Relaxed structures from a DFT study of C on O's site in La2O3 (P-3m1)

They can include metastable forms and reference structures, such as a clean host or a free molecule. Learned potentials proposed many of the starting structures, and made any amorphous part.

A periodic cell (CLa48O71, charge -2), relaxed in HSE06:
120
Lattice="0 13.6321 0 11.8057 -6.816 0 0 -6.816 -12.254" pbc="T T T"
O 9.818 -3.472 -12.252
O 1.989 3.344 -12.252
La 5.883 -7.951 -10.738
La 9.839 -7.969 -10.737
La 0 -4.605 -10.735
La 3.95 -4.541 -10.727
La 7.894 -4.54 -10.738
La 1.967 -1.153 -10.737
La 5.923 -1.135 -10.738
La 9.9 -1.095 -10.733
La 0 2.267 -10.725
La 3.913 2.276 -10.738
La 7.856 2.275 -10.727
La 1.907 5.721 -10.733
O 7.855 -9.089 -10.075
O 5.917 -5.678 -10.078
O 9.849 -5.694 -10.063
O 3.951 -2.272 -10.074
O 7.856 -2.289 -10.07
O 0 -2.24 -10.058
O 1.957 1.122 -10.063
O 5.889 1.138 -10.078
O 3.95 4.527 -10.07
O 2.022 -5.64 -10.001
O 9.785 1.176 -10.002
O 0 4.489 -9.996
O 9.821 -7.968 -8.288
O 5.887 -7.947 -8.296
O 7.89 -4.55 -8.294
O 3.976 -4.532 -8.274
O 1.985 -1.152 -8.288
O 5.919 -1.131 -8.295
O 0 2.251 -8.264
O 3.916 2.266 -8.294
O 7.83 2.284 -8.275
O 0 -4.548 -8.23
O 9.85 -1.117 -8.23
O 1.956 5.699 -8.229
La 7.885 -2.279 -7.652
La 3.921 4.538 -7.652
La 5.927 -5.682 -7.639
La 9.847 -5.7 -7.632
La 0 -2.262 -7.648
La 3.955 -2.269 -7.64
La 1.959 1.116 -7.632
La 5.879 1.134 -7.639
La 9.819 1.161 -7.621
La 0 4.533 -7.621
La 7.851 4.547 -7.64
La 1.987 7.977 -7.621
O 7.844 -6.831 -6.15
O 0 -0.025 -6.197
O 3.961 -0.014 -6.15
O 2.02 -3.408 -6.127
O 5.945 -3.408 -6.127
O 9.831 -3.408 -6.127
O 7.845 0.015 -6.104
O 1.975 3.408 -6.127
O 5.861 3.408 -6.127
O 9.785 3.408 -6.127
O 0 6.841 -6.057
O 3.962 6.831 -6.104
La 9.819 -7.977 -4.633
La 3.955 -4.547 -4.614
La 7.885 -4.537 -4.602
La 1.987 -1.161 -4.633
La 5.927 -1.134 -4.615
La 9.847 -1.116 -4.621
La 0 2.283 -4.632
La 3.921 2.279 -4.602
La 7.851 2.269 -4.613
La 1.959 5.7 -4.622
La 5.879 5.682 -4.615
La 0 9.078 -4.606
O 9.85 -5.699 -4.024
O 3.976 -2.284 -3.979
O 7.89 -2.266 -3.959
O 1.956 1.117 -4.024
O 5.888 1.132 -3.958
O 9.821 1.152 -3.965
O 7.83 4.532 -3.979
O 0 4.565 -3.99
O 3.916 4.55 -3.96
O 5.919 7.948 -3.958
O 1.985 7.968 -3.966
O 0 11.364 -4.024
O 2.022 -1.176 -2.253
O 0 2.327 -2.257
O 9.785 5.641 -2.252
O 7.857 -4.527 -2.183
O 5.917 -1.138 -2.176
O 9.849 -1.122 -2.19
O 3.95 2.289 -2.184
O 7.856 2.273 -2.179
O 1.957 5.694 -2.19
O 5.889 5.678 -2.176
O 0 9.056 -2.196
O 3.95 9.089 -2.18
La 9.899 -5.721 -1.521
La 3.95 -2.275 -1.527
La 7.893 -2.276 -1.516
La 1.907 1.095 -1.521
La 5.883 1.135 -1.515
La 9.839 1.153 -1.516
La 0 4.549 -1.529
La 3.913 4.54 -1.516
La 7.856 4.542 -1.527
La 1.967 7.969 -1.517
La 5.923 7.951 -1.515
La 0 11.42 -1.519
O 5.903 -3.408 0
O 9.818 -3.344 -0.001
C 0.001 0 0.001
O 3.993 0 0
O 7.888 0 0
O 5.903 3.408 0
O 1.989 3.472 -0.001
O 0 6.816 0
O 3.919 6.816 0
O 7.812 6.816 0

A periodic cell (CLa48O71, net moment 2 μB), relaxed in HSE06:
120
Lattice="0 13.6321 0 11.8057 -6.816 0 0 -6.816 -12.254" pbc="T T T"
O 9.845 -10.21 -12.251
O 3.938 -6.807 -12.25
O 7.882 -6.821 -12.251
O 1.97 -3.394 -12.252
La 5.916 -7.96 -10.74
La 9.842 -7.944 -10.733
La 7.868 -4.556 -10.734
La 0.029 -4.494 -10.69
La 3.94 -4.542 -10.726
La 9.793 -1.171 -10.701
La 1.971 -1.119 -10.735
La 5.895 -1.141 -10.739
La 0.006 2.289 -10.733
La 3.942 2.268 -10.739
La 7.89 2.264 -10.74
La 2.01 5.684 -10.698
O 7.881 -9.095 -10.086
O 5.905 -5.69 -10.086
O 9.844 -5.675 -10.077
O 3.929 -2.268 -10.083
O 7.84 -2.296 -10.068
O 0.007 -2.241 -10.059
O 1.969 1.146 -10.078
O 5.91 1.133 -10.095
O 9.865 1.127 -10.079
O 3.95 4.54 -10.08
O 0.005 4.561 -10.062
O 1.986 -5.665 -10.023
O 5.911 -7.96 -8.304
O 9.834 -7.948 -8.285
O 7.87 -4.553 -8.29
O 0.005 -4.522 -8.26
O 3.955 -4.535 -8.289
O 1.972 -1.123 -8.289
O 5.9 -1.136 -8.304
O 9.821 -1.146 -8.265
O 0.002 2.28 -8.29
O 3.941 2.269 -8.302
O 7.879 2.263 -8.31
O 1.986 5.68 -8.28
La 5.904 -5.694 -7.642
La 9.84 -5.673 -7.642
La 3.934 -2.265 -7.639
La 7.852 -2.282 -7.627
La 0.005 -2.248 -7.623
La 1.972 1.147 -7.64
La 5.908 1.129 -7.65
La 9.842 1.134 -7.643
La 3.949 4.537 -7.633
La 7.873 4.533 -7.646
La 0.006 4.552 -7.637
La 1.987 7.962 -7.625
O 7.85 -6.821 -6.119
O 1.997 -3.399 -6.127
O 5.913 -3.396 -6.114
O 9.828 -3.416 -6.117
O 0 0.002 -6.13
O 3.955 -0.002 -6.129
O 7.851 0.002 -6.124
O 1.979 3.416 -6.136
O 5.894 3.396 -6.139
O 9.809 3.399 -6.126
O 0.001 6.814 -6.123
O 3.957 6.821 -6.134
La 9.819 -7.962 -4.629
La 11.8 -4.552 -4.617
La 3.933 -4.533 -4.607
La 7.857 -4.537 -4.621
La 1.964 -1.134 -4.61
La 5.898 -1.129 -4.604
La 9.834 -1.147 -4.614
La 11.801 2.248 -4.631
La 3.954 2.282 -4.627
La 7.872 2.265 -4.615
La 1.966 5.673 -4.612
La 5.902 5.694 -4.611
O 9.82 -5.68 -3.974
O 7.865 -2.269 -3.951
O 1.985 1.146 -3.988
O 9.834 1.123 -3.965
O -0.001 4.536 -3.963
O 7.851 4.535 -3.965
O 11.801 4.522 -3.994
O 3.937 4.553 -3.964
O 1.972 7.948 -3.969
O 3.928 -2.263 -3.944
O 5.906 1.136 -3.95
O 5.895 7.96 -3.949
O 11.801 -4.561 -2.192
O 7.856 -4.54 -2.174
O 1.941 -1.127 -2.175
O 5.896 -1.133 -2.159
O 9.838 -1.146 -2.175
O 11.799 2.24 -2.195
O 3.966 2.296 -2.186
O 7.877 2.268 -2.17
O 1.963 5.675 -2.176
O 5.901 5.69 -2.168
O 9.821 5.665 -2.231
O 3.926 9.095 -2.168
La 9.797 -5.684 -1.556
La 2.013 1.171 -1.552
La 11.777 4.494 -1.563
La 3.916 -2.264 -1.513
La 7.865 -2.268 -1.515
La 11.8 -2.289 -1.52
La 5.911 1.141 -1.515
La 9.835 1.119 -1.519
La 7.866 4.542 -1.527
La 3.938 4.557 -1.519
La 1.965 7.944 -1.521
La 5.89 7.96 -1.514
O 5.903 -3.408 0
C 0 0 0
O 5.903 3.408 0
O 9.836 3.394 -0.002
O 0 6.816 0
O 3.925 6.821 -0.003
O 7.868 6.807 -0.004
O 1.962 10.21 -0.002

A periodic cell (CLa48O71, charge +1, net moment 1 μB), relaxed in HSE06:
120
Lattice="0 13.6321 0 11.8057 -6.816 0 0 -6.816 -12.254" pbc="T T T"
O 5.933 -3.401 -12.23
O 9.806 -3.413 -12.238
O 2 3.403 -12.238
O 5.873 3.415 -12.23
La 0 2.317 -10.756
La 9.815 -7.961 -10.725
La 5.916 -7.938 -10.721
La 0 -4.527 -10.675
La 3.97 -4.506 -10.703
La 7.871 -4.52 -10.748
La 1.991 -1.145 -10.725
La 5.89 -1.122 -10.721
La 9.79 -1.14 -10.721
La 3.935 2.296 -10.748
La 7.836 2.31 -10.703
La 2.016 5.676 -10.721
O 5.905 -5.67 -10.07
O 9.854 -5.683 -10.126
O 2 -5.648 -10.07
O 0 -2.277 -10.077
O 7.835 -2.254 -10.061
O 1.952 1.133 -10.125
O 5.901 1.146 -10.07
O 9.806 1.168 -10.07
O 0 4.585 -10.141
O 3.971 4.562 -10.061
O 7.858 -9.078 -10.043
O 3.948 -2.262 -10.043
O 9.842 -7.959 -8.296
O 5.922 -7.93 -8.253
O 3.953 -4.527 -8.268
O 7.89 -4.53 -8.317
O 1.964 -1.143 -8.296
O 5.884 -1.114 -8.253
O 9.828 -1.13 -8.304
O 0 2.292 -8.333
O 3.916 2.286 -8.317
O 7.853 2.289 -8.268
O 1.979 5.686 -8.304
O 0 9.058 -8.22
La 9.831 -5.683 -7.7
La 1.975 1.133 -7.7
La 0 4.574 -7.683
La 5.928 -5.655 -7.63
La 0 -2.283 -7.622
La 3.929 -2.262 -7.611
La 7.854 -2.257 -7.628
La 9.799 1.127 -7.63
La 5.879 1.161 -7.63
La 3.952 4.56 -7.628
La 7.877 4.554 -7.611
La 2.008 7.943 -7.63
O 7.953 -6.759 -6.109
O 1.968 -3.399 -6.121
O 5.968 -3.419 -6.141
O 9.911 -3.419 -6.121
O 0 0.041 -6.138
O 7.9 -0.001 -6.14
O 3.854 0.057 -6.109
O 1.895 3.397 -6.121
O 5.838 3.397 -6.141
O 9.838 3.417 -6.121
O 3.906 6.815 -6.14
O 0 6.632 -6.043
La 0 2.237 -4.855
La 9.82 -7.933 -4.61
La 3.918 -4.567 -4.632
La 7.875 -4.553 -4.608
La 5.94 -1.152 -4.619
La 9.898 -1.184 -4.576
La 1.986 -1.117 -4.61
La 7.889 2.249 -4.632
La 3.931 2.263 -4.608
La 1.908 5.632 -4.576
La 5.866 5.664 -4.619
La 0 9.101 -4.612
O 3.967 -2.286 -4.012
O 7.907 -2.277 -3.97
O 5.917 1.117 -3.993
O 9.863 1.119 -3.969
O 3.899 4.539 -3.97
O 7.839 4.53 -4.012
O 1.943 7.935 -3.969
O 5.889 7.933 -3.993
O 0 11.373 -3.975
O 9.921 -5.617 -3.851
O 1.885 1.199 -3.851
O 0 4.306 -3.738
O 7.764 -4.531 -2.19
O 2.034 -1.191 -2.233
O 5.919 -1.149 -2.202
O 9.868 -1.121 -2.168
O 4.042 2.285 -2.19
O 7.892 2.253 -2.205
O 9.772 5.625 -2.233
O 1.938 5.695 -2.168
O 5.887 5.667 -2.202
O 0 9.104 -2.163
O 3.914 9.069 -2.205
La 0 11.378 -1.556
La 9.585 -5.787 -1.465
La 3.976 -2.314 -1.547
La 7.893 -2.272 -1.517
La 2.221 1.029 -1.465
La 5.965 1.106 -1.534
La 9.848 1.136 -1.526
La 3.914 4.544 -1.517
La 7.83 4.502 -1.547
La 5.841 7.922 -1.534
La 1.958 7.952 -1.526
La 0 4.626 -1.38
O 0 1.38 -0.828
C 0 0.125 -0.149
O 0 6.712 -0.091
O 9.758 -3.295 -0.029
O 3.972 -0.009 -0.047
O 7.856 -0.008 -0.012
O 2.049 3.521 -0.029
O 3.95 6.808 -0.012
O 7.834 6.807 -0.047

A periodic cell (CLa48O71, charge +2, net moment 2 μB), relaxed in HSE06:
120
Lattice="0 13.6321 0 11.8057 -6.816 0 0 -6.816 -12.254" pbc="T T T"
O 1.992 -3.432 -12.252
O 9.799 -10.214 -12.22
O 5.903 -3.439 -12.201
O 7.844 0.02 -12.249
La 9.805 -7.973 -10.777
La 11.761 -4.557 -10.762
La 0.023 -4.532 -10.783
La 7.827 -4.523 -10.764
La 1.952 -1.106 -10.755
La 5.942 -1.112 -10.766
La 9.855 -1.148 -10.757
La 5.907 -7.957 -10.693
La 3.956 -4.515 -10.741
La 3.944 2.239 -10.707
La 7.911 2.274 -10.744
La 1.951 5.669 -10.72
O 7.864 -9.1 -10.054
O 11.797 -9.074 -10.131
O 1.988 -5.69 -10.107
O 5.894 -5.684 -10.054
O 9.786 -5.69 -10.142
O 7.883 -2.265 -10.1
O 11.804 -2.286 -10.083
O 3.948 -2.225 -10.133
O 9.881 1.129 -10.118
O 1.949 1.155 -10.081
O 5.923 1.152 -10.076
O 3.926 4.518 -10.079
O 5.888 -7.96 -8.259
O 9.829 -7.935 -8.335
O 11.764 -4.562 -8.322
O 0.027 -4.527 -8.344
O 3.942 -4.521 -8.267
O 7.853 -4.525 -8.304
O 1.957 -1.117 -8.286
O 5.943 -1.115 -8.293
O 9.836 -1.126 -8.309
O 3.938 2.245 -8.266
O 7.904 2.251 -8.292
O 1.973 5.665 -8.299
La 11.743 -9.077 -7.726
La 5.922 -5.695 -7.662
La 9.796 -5.679 -7.671
La 7.914 -2.27 -7.671
La 3.986 -2.212 -7.72
La 9.894 1.148 -7.667
La 1.929 1.178 -7.674
La 5.941 1.171 -7.662
La 1.951 7.906 -7.716
La 11.798 -2.286 -7.646
La 3.926 4.515 -7.639
La 7.881 4.538 -7.634
O 7.92 -6.835 -6.162
O 11.774 0.022 -6.156
O 1.924 3.435 -6.173
O 9.851 3.395 -6.16
C 1.953 -3.405 -6.123
O 9.842 -3.391 -6.125
O 0.007 0.052 -6.053
O 5.924 3.388 -6.114
O 5.915 -3.409 -5.993
O 3.937 -0.019 -5.986
O 7.807 -0.046 -6.047
O 3.965 6.803 -6.047
O 2.935 -2.85 -5.449
La 4.056 -4.847 -4.651
La 6 -1.09 -4.742
La 1.768 -0.876 -4.652
La 9.811 -7.933 -4.598
La 7.875 -4.525 -4.606
La 11.745 -4.471 -4.593
La 9.833 -1.126 -4.597
La 11.745 2.246 -4.556
La 3.958 2.252 -4.604
La 7.871 2.263 -4.597
La 5.929 5.588 -4.594
La 1.96 5.654 -4.597
O 7.887 -2.253 -3.958
O 5.929 1.128 -3.961
O 3.932 4.521 -3.952
O 11.783 4.564 -3.958
O 1.963 7.927 -3.962
O 9.83 -5.666 -3.935
O 11.792 -2.234 -3.927
O 9.818 1.129 -3.925
O 1.924 1.272 -3.92
O 7.893 4.517 -3.936
O 5.996 7.842 -3.929
O 5.714 -1.252 -2.387
O 2.089 -1.148 -2.308
O 3.981 9.197 -2.312
O 7.859 -4.527 -2.164
O 3.955 2.251 -2.161
O 11.799 2.274 -2.159
O 1.982 5.687 -2.153
O 9.843 5.691 -2.154
O 11.783 -4.519 -2.124
O 9.814 -1.13 -2.138
O 7.855 2.249 -2.143
O 5.902 5.643 -2.136
La 9.821 -5.665 -1.516
La 7.805 -2.26 -1.549
La 11.795 -2.241 -1.5
La 5.886 1.059 -1.548
La 9.832 1.138 -1.497
La 1.967 1.151 -1.503
La 3.934 4.519 -1.514
La 7.888 4.523 -1.504
La 5.913 7.941 -1.507
La 1.999 7.979 -1.544
La 0.036 11.385 -1.547
La 3.923 -2.284 -1.275
O 7.729 -0.091 -0.061
O 2 10.252 -0.053
O 5.862 -3.363 -0.017
O 0.094 -0.052 -0.043
O 3.974 -0.066 -0.016
O 9.839 3.417 -0.003
O 0.015 6.832 -0.002
O 3.94 6.939 -0.032

A periodic cell (CLa48O71, charge +3, net moment 1 μB), relaxed in HSE06:
120
Lattice="0 13.6321 0 11.8057 -6.816 0 0 -6.816 -12.254" pbc="T T T"
O 9.752 -10.167 -12.196
O 3.959 -6.83 -12.213
O 7.836 -6.834 -12.229
O 1.992 -3.378 -12.211
O 3.945 0.02 -12.244
O 0.04 0.115 -12.218
O 2.067 3.327 -12.233
O 5.982 3.365 -12.187
O 9.737 -3.431 -12.092
O 7.799 -0.065 -12.082
C 11.797 -0.029 -12.07
O 10.707 0.648 -11.546
O 0.019 5.499 -11.544
La 9.482 -1.342 -10.856
La 0.005 2.17 -10.881
La 7.763 2.331 -10.867
La 0.245 -4.355 -10.784
La 2.256 5.798 -10.777
La 9.823 -7.991 -10.734
La 5.962 -7.949 -10.708
La 7.872 -4.636 -10.713
La 4.032 -4.477 -10.698
La 2.005 -1.071 -10.719
La 5.826 -1.085 -10.712
La 3.914 2.292 -10.73
O 7.865 -9.108 -10.056
O 9.873 -5.724 -10.103
O 0.038 -2.181 -10.077
O 1.945 1.159 -10.069
O 5.876 1.178 -10.07
O 5.91 -5.705 -10.026
O 2.091 -5.604 -10.043
O 7.665 -2.393 -10.016
O 3.912 -2.239 -10.024
O 4.027 4.539 -10.041
O 11.781 -4.293 -8.538
O 9.885 -1.1 -8.546
O 8.061 2.139 -8.515
O 11.721 -11.389 -8.437
O 1.894 5.636 -8.427
O 9.843 -7.962 -8.271
O 5.93 -7.973 -8.228
O 7.911 -4.582 -8.249
O 3.977 -4.514 -8.224
O 1.955 -1.091 -8.246
O 5.893 -1.091 -8.244
O 3.926 2.285 -8.247
La 9.906 -5.657 -7.689
La 0.004 -2.289 -7.653
La 1.91 1.216 -7.672
La 5.951 1.174 -7.68
La 7.907 4.467 -7.662
La 1.972 7.962 -7.666
La 5.925 -5.695 -7.618
La 7.853 -2.282 -7.632
La 3.926 -2.234 -7.617
La 3.915 4.563 -7.644
La 11.787 -2.215 -7.454
La 9.869 1.098 -7.457
O 11.795 -6.617 -6.205
O 1.88 -3.466 -6.184
O 9.908 -3.295 -6.162
O 7.994 0.002 -6.158
O 11.769 -0.007 -6.179
O 6.045 3.305 -6.18
O 9.813 3.294 -6.171
O 1.841 3.456 -6.173
O 3.834 6.781 -6.171
O 7.893 -6.849 -6.051
O 5.984 -3.371 -6.108
O 3.924 0.01 -6.055
La 3.908 -4.558 -4.659
La 1.978 -1.092 -4.661
La 5.929 5.666 -4.661
La 9.779 -7.894 -4.625
La 7.825 -4.545 -4.635
La 5.883 -1.162 -4.622
La 3.979 2.215 -4.65
La 0.001 2.29 -4.596
La 7.876 2.255 -4.599
La 2.007 5.679 -4.585
La 0.007 9.112 -4.602
La 9.817 -1.15 -4.547
O 11.781 -9.04 -4.049
O 9.824 -5.642 -3.976
O 3.896 -2.29 -4.009
O 5.926 1.103 -3.956
O 1.97 1.157 -3.973
O 3.961 4.509 -4.023
O 7.873 4.53 -3.955
O 5.866 7.932 -4.019
O 1.956 7.956 -3.956
O 7.87 -2.277 -3.934
O 9.859 1.127 -3.937
O 0.009 4.569 -3.926
O 7.81 -4.563 -2.167
O 5.867 -1.169 -2.175
O 1.969 -1.127 -2.186
O 3.957 2.255 -2.217
O 7.873 2.257 -2.155
O 11.793 2.295 -2.152
O 1.992 5.674 -2.159
O 5.899 5.68 -2.212
O 3.947 9.089 -2.219
O 9.842 -1.131 -2.122
O 0.003 2.29 -2.113
O 9.798 5.692 -2.121
La 9.79 -5.619 -1.566
La 3.915 -2.295 -1.568
La 2.012 1.161 -1.582
La 7.806 4.507 -1.567
La 5.845 7.929 -1.566
La 0.004 11.358 -1.612
La 7.851 -2.267 -1.522
La 5.9 1.113 -1.519
La 9.825 1.123 -1.53
La 3.96 4.512 -1.545
La 0.018 4.57 -1.533
La 1.991 7.959 -1.532
O 5.823 3.388 -0.054

A periodic cell (CLa48O71, charge +4), relaxed in HSE06:
120
Lattice="0 13.6321 0 11.8057 -6.816 0 0 -6.816 -12.254" pbc="T T T"
O 5.878 -3.419 -12.251
O 9.776 -10.199 -12.175
O 7.887 -6.871 -12.183
O 5.951 3.385 -12.207
La 7.853 -4.549 -10.779
La 0.026 2.302 -10.765
La 3.982 2.332 -10.804
La 11.803 -11.386 -10.662
La 9.787 -7.954 -10.679
La 5.966 -7.942 -10.723
La 3.954 -4.544 -10.746
La 5.879 -1.155 -10.732
La 9.785 -1.202 -10.7
La 1.997 -1.117 -10.725
La 7.821 2.293 -10.674
La 2.016 5.711 -10.748
O 5.881 -5.683 -10.092
O 9.874 -5.644 -10.111
O 0.007 -2.279 -10.113
O 3.914 -2.284 -10.082
O 7.841 -2.286 -10.078
O 5.884 1.113 -10.075
O 9.807 1.106 -10.1
O 1.999 1.156 -10.132
O 0.016 4.566 -10.123
O 3.979 4.605 -10.112
O 7.844 -9.103 -9.988
O 1.982 -5.643 -10.039
O 3.975 2.326 -8.37
O 9.825 -7.965 -8.292
O 7.848 -4.56 -8.349
O 3.964 -4.532 -8.261
O 1.968 -1.135 -8.335
O 5.891 -1.146 -8.257
O 9.823 -1.149 -8.314
O 1.999 5.715 -8.326
O 5.958 -7.896 -8.196
O 7.872 2.248 -8.23
O 11.771 2.212 -8.19
O 0.069 2.261 -8.111
La 2.129 1.097 -7.797
La 9.777 -5.69 -7.717
La 5.905 -5.627 -7.651
La 0.026 4.63 -7.719
La 3.976 4.579 -7.657
La 0.005 -2.288 -7.646
La 3.913 -2.259 -7.626
La 7.851 -2.296 -7.637
La 5.864 1.132 -7.634
La 9.784 1.087 -7.647
La 7.873 4.504 -7.594
La 2.023 7.981 -7.641
O 1.969 -3.352 -6.159
O 3.88 0.078 -6.211
O 11.75 -6.895 -6.062
O 6.03 -3.456 -6.066
O 9.837 -3.462 -6.11
O 7.978 -0.086 -6.051
O 5.875 3.402 -6.129
O 2.014 3.509 -6.086
O 3.84 6.79 -6.061
O 9.841 3.52 -6.034
O 8.17 -6.649 -5.928
O 11.803 -0.365 -5.94
La 0.208 2.157 -5.388
La 2.06 5.743 -4.656
La 9.844 -8.047 -4.641
La 3.948 -4.518 -4.596
La 7.853 -4.509 -4.612
La 1.952 -1.117 -4.598
La 5.934 -1.143 -4.573
La 9.79 -1.134 -4.61
La 3.935 2.297 -4.601
La 7.863 2.255 -4.59
La 5.905 5.677 -4.582
La -0.001 9.109 -4.579
O 3.942 -2.238 -3.979
O 5.891 1.125 -3.966
O 9.848 1.133 -3.969
O 1.838 1.225 -3.98
O 7.862 4.525 -3.962
O 1.976 7.988 -3.971
O 5.902 7.953 -3.973
O 7.873 -2.275 -3.902
O 3.959 4.567 -3.935
O 0.015 11.342 -3.922
O 10.459 -5.046 -3.486
O 11.542 -3.126 -3.493
C 11.069 -4.123 -2.818
O 1.847 5.659 -2.251
O 7.906 -4.611 -2.184
O 1.964 -1.106 -2.193
O 9.903 -1.13 -2.177
O 3.923 2.281 -2.2
O 7.868 2.257 -2.159
O 11.801 2.293 -2.16
O 5.898 5.676 -2.178
O 9.812 5.789 -2.227
O 3.944 9.111 -2.17
O 5.911 -1.138 -2.135
La 7.898 -2.296 -1.497
La 3.921 -2.246 -1.537
La 1.998 1.138 -1.511
La 5.878 1.147 -1.529
La 9.844 1.14 -1.528
La 7.864 4.543 -1.535
La 3.905 4.565 -1.539
La 11.793 4.574 -1.527
La 5.898 7.945 -1.537
La 1.973 7.96 -1.538
La 9.713 -5.744 -1.162
La 11.799 -2.129 -1.175
O 3.799 0.102 -0.081
O 0.014 0.216 -0.113
O 1.831 3.353 -0.116
O 3.889 6.768 -0.053
O 9.846 3.472 -0.008
O 0.027 6.818 -0.018
O 7.88 6.795 -0.01
O 1.97 10.26 -0.002

A periodic cell (CLa48O71, charge +5, net moment 1 μB), relaxed in HSE06:
120
Lattice="0 13.6321 0 11.8057 -6.816 0 0 -6.816 -12.254" pbc="T T T"
La 5.944 -7.928 -10.719
La 9.825 -7.934 -10.734
La 7.816 -4.555 -10.697
La 3.94 -4.527 -10.673
La 9.775 -1.206 -10.659
La 1.981 -1.118 -10.734
La 5.862 -1.112 -10.719
La 0 2.203 -10.695
La 3.99 2.261 -10.697
La 7.866 2.289 -10.673
La 2.032 5.61 -10.659
La 0 -4.545 -10.626
O 0 4.515 -10.169
O 7.877 -9.09 -10.103
O 1.966 -5.728 -10.124
O 5.87 -5.664 -10.063
O 9.803 -5.667 -10.116
O 0 -2.313 -10.138
O 3.929 -2.274 -10.102
O 7.826 -2.27 -10.088
O 2.003 1.149 -10.116
O 9.84 1.088 -10.124
O 5.937 1.152 -10.063
O 3.98 4.546 -10.088
O 5.944 -7.926 -8.297
O 9.869 -7.938 -8.333
O 3.884 -4.536 -8.291
O 9.825 -1.2 -8.268
O 1.937 -1.122 -8.333
O 5.862 -1.11 -8.297
O 0 2.226 -8.33
O 7.923 2.28 -8.291
O 1.981 5.616 -8.268
O 7.824 -4.527 -8.246
O 3.982 2.289 -8.246
O 0 9.033 -8.209
La 9.79 -5.665 -7.687
La 0 -2.303 -7.684
La 3.909 -2.258 -7.651
La 2.016 1.151 -7.687
La 0 4.501 -7.652
La 7.897 4.558 -7.651
La 5.832 -5.676 -7.603
La 7.798 -2.231 -7.603
La 9.81 1.05 -7.601
La 5.974 1.14 -7.603
La 4.008 4.585 -7.603
La 1.996 7.866 -7.601
O 7.872 0 -6.277
O 3.935 6.816 -6.277
O 8.019 -6.854 -6.076
O 9.949 -3.533 -6.062
O 1.922 -3.271 -6.06
O 5.772 -3.325 -6.083
O 3.788 -0.037 -6.076
O 1.857 3.283 -6.062
O 6.034 3.491 -6.083
O 9.884 3.545 -6.06
O 0 6.626 -6.067
O 0 -0.022 -6.042
La 9.886 -7.934 -4.767
La 1.92 -1.118 -4.767
La 0 2.202 -4.768
La 3.907 -4.48 -4.601
La 7.863 -4.544 -4.633
La 5.83 -1.153 -4.596
La 9.892 -1.206 -4.587
La 3.944 2.272 -4.633
La 7.9 2.336 -4.601
La 1.914 5.61 -4.587
La 5.976 5.663 -4.596
La 0 9.071 -4.626
O 5.932 1.122 -4.056
O 5.874 7.938 -4.056
O 7.87 -2.245 -4.046
O 9.817 1.106 -4.042
O 3.937 4.571 -4.046
O 1.99 7.922 -4.042
O 9.875 -5.715 -3.716
O 3.733 -2.16 -3.745
O 1.931 1.101 -3.716
O 0 4.286 -3.717
O 8.073 4.656 -3.745
O 0 11.395 -3.707
O 7.663 -4.429 -2.274
O 4.143 2.386 -2.273
O 0 8.839 -2.251
O 5.893 -1.15 -2.21
O 9.856 -1.148 -2.183
O 7.869 2.279 -2.214
O 1.95 5.668 -2.183
O 5.913 5.666 -2.21
O 3.937 9.095 -2.214
La 7.849 -2.209 -1.554
La 5.974 1.108 -1.559
La 9.773 1.085 -1.552
La 3.957 4.607 -1.553
La 2.033 7.901 -1.552
La 5.832 7.924 -1.559
La 9.457 -5.473 -1.415
La 4.051 -2.345 -1.403
La 2.349 1.343 -1.415
La 7.755 4.471 -1.403
La 0 4.658 -1.387
La 0 10.921 -1.406
O 1.133 -0.657 -0.706
O 0 1.309 -0.708
O 10.673 6.159 -0.706
C 0 -0.001 -0.403
O 9.722 -3.416 -0.153
O 3.999 0.067 -0.16
O 9.854 3.335 -0.166
O 2.084 3.4 -0.152
O 7.808 6.884 -0.16
O 1.953 10.151 -0.166
O 5.787 -3.355 -0.048
O 7.842 0.002 -0.029
O 6.019 3.461 -0.048
O 0 6.686 -0.007
O 3.964 6.818 -0.029
